compound, symmetry, method, remark, calculated band gap of the free-standing monolayer [eV]
DyBr₂Cl, "C2/m, No. 12", r²SCAN+rVV10, 4f levels left out, 4.76